Simulation summary

reaction MoCp(CO)2(NO)* + O* → Mo(cyclo[CCHCHCHCH])(CO)2(NO)* + OH* on Mo(110) precovered with 11.4 O per nm², slab cell with a surface area of 1.75 nm² / RPBE//rev-vdW-DF2 (remark: the layer rearranges into a higher form than its reference, and a lower one may exist; the layer rearranges into a lower form than its reference; the layer has a lower arrangement that the search missed) / activation energy relative to the separately adsorbed reactants: 2.20 eV